DFT results

Compound	Symmetry	System	Method	Transition level above valence band (+1/0) [eV]	Transition level below conduction band (+1/0) [eV]	Transition level above valence band (0/-1) [eV]	Transition level below conduction band (0/-1) [eV]
SSeSi	No. 14	F substitutional on Se	DD-RSH-CAM	2.06	2.35	2.83	1.59